Computed values

According to r2SCAN+rVV10, the tetragonal (P42/nmc) phase of ZrO<sub>2</sub> doped with La on 18.8% of cation sites, with 4.69% of the O sites vacant for charge compensation (zero stress, one Zr<sub>26</sub>La<sub>6</sub>O<sub>61</sub> special quasirandom structure (SQS)) (remark: the tetragonal cell is distorted, and is tetragonal only on average; nearer to cubic than to tetragonal) has a volume per cation site of 35.42 Å³.
At the r2SCAN (VASP) level, Te_As at the (111) intrinsic stacking fault in InAs in F-43m (net charge +1, measured from its energy in the bulk on whichever side of the polar fault is lower in energy) (remark: not checked against measurements; uncertain by about 0.005 eV from the potential step across the fault) shows a site energy (0.4 Å from the fault's middle towards the anion face, in hexagonal stacking) of -0.005 eV, a site energy (3.1 Å from the fault's middle towards the cation face, in hexagonal stacking) of -0.010 eV, a site energy (4.0 Å from the fault's middle towards the anion face, in cubic stacking) of 0.020 eV and a site energy (11.1 Å from the fault's middle towards the anion face, in cubic stacking) of 0.029 eV.
According to PBE0-D3(BJ)/SMD//B3LYP-D4, the aqueous reaction NH3 + Si(OH)(NH2)2(NHSiH3) → SiH3(NH2) + Si(OH)(NH2)3 (undissociated molecules at 1 mol/L in pure water, no explicit solvent) (remark: checked against only a few measurements) has a Gibbs energy of reaction at 25 °C of 11.1 kJ/mol.
According to r2SCAN + T-matrix and Boltzmann transport, As on Si's site in 3C-SiC in F-43m (charge +1, no free-carrier scattering, 1e20 defects/cm³) (remark: this method missed its lab check on dopants that give free carriers; the defect's scattering is probably a little low; may not be converged in the phonon mesh) has a lattice thermal conductivity at 300 K (free paths limited by boundaries to 20 nm) of 31.1 W/(m K), a lattice thermal conductivity at 300 K (free paths limited by boundaries to 100 nm) of 70.5 W/(m K) and a lattice thermal conductivity at 300 K (free paths limited by boundaries to 1000 nm) of 126 W/(m K).
According to r²SCAN, an O atom (bonded to 2 In and 1 Ga; 2.78 Å from the defect) at interstitial H (charge +1; as a hydroxyl; nearest metals Ga at 2.4 Å, Ga at 2.5 Å, Ga at 2.5 Å, Ga at 2.7 Å and In at 3.2 Å) in amorphous oxide with a metal composition of In:Ga:Zn = 1:3:2 (remark: not checked against measurements; a learned potential made the glass; without the cell's charged background, about 0.2 eV higher per unit of positive charge; with the core hole its sign may differ) has an initial-state O 1s binding-energy shift (relative to its element's mean in the defect-free film) of -0.13 eV and an initial-state O 1s binding-energy shift (relative to the same atom without the defect) of 0.18 eV.
At the LAK on r2SCAN geometries level, Sn-doped β-Ga<sub>2</sub>O<sub>3</sub> (C2/m, 4.17% of Ga sites substituted, 1.6×10²¹ cm⁻³) (periodic neutral impurity centers of C<sub>1h</sub> symmetry, 6 O in the first coordination shell, pristine r2SCAN lattice vectors, non-SOC calculation) (remark: not checked against measurements) shows a Fermi level above the conduction band edge (undoped host with as many electrons in rigid bands) of 1.339 eV and a density of states at the Fermi level (undoped host with as many electrons in rigid bands) of 2.3e+21 per eV per cm³.
At the HSE06 ΔSCF on r2SCAN+rVV10 geometries level, an F atom (bonded to Si of the surface) of reacted HF (split into F (on Si) and H (on Si)) on p(2×2) asymmetric-dimer reconstruction of clean Si(100) (coverage = 0.85/nm2) (remark: not checked against measurements; other products may be lower) shows a core-level F 1s binding-energy shift (relative to F bonded to H in gaseous HF) of -3.78 eV.
At the r2SCAN+rVV10 level, wurtzite Al<sub>0.75</sub>Sc<sub>0.25</sub>N with 16.7% La on the cation sublattice ((0001)-oriented film at -2% biaxial strain, single Al<sub>28</sub>Sc<sub>12</sub>La<sub>8</sub>N<sub>48</sub> special quasirandom structure, lowest unconstrained polarization-switching path found for 48 formula units) shows a volume per cation site (at the transition state) of 25.39 Å³, a c/a ratio (at the transition state) of 1.637 and a calculated band gap (at the transition state) of 2.6 eV.